orthorhombic TiVO4 [Cmmm, no. 65], +1.6% (100) biaxial strain, out-of-plane dimension fixed / DFT (PBEsol) / density of states within about 0.2 eV of the Fermi energy: 0.497 states/eV per atom / spin polarization near the Fermi level: 99.05 % / largest local magnetic moment (spin contribution): 0.754 μB / E_strained − E_unstrained: 9.576 meV atom⁻¹ / mean in-plane normal stress in the tension-positive convention: 9.296 GPa
cubic KNbO3 [Pm-3m, no. 221] / BLYP (remark: doubtful: it includes the strain energy of another functional's geometry) / relative energy vs. the P4mm polymorph: 9.16 meV atom⁻¹